First-principles data

Compound & Space group & System & Functional & Remark & Result \\
\hline
Ga4AlAs5 & I-4 & +1% biaxial strain in the (001) plane & MACE-MPA-0 (machine-learned potential) & without LO-TO splitting & top zone-centre optical mode 321 cm-1 \\
BiC$_4$Gd$_4$Sb & No. 123 & - & PBEsol & - & calculated bandgap 0.00 eV \\